[DFT-r2SCAN] CaMg2In2 (I4/mmm): absorption cross section per unit volume of a small sphere in water from 400 to 700 nm = 18 μm²/μm³, absorption cross section per unit volume of a small sphere in water from 700 to 1350 nm = 5.4 μm²/μm³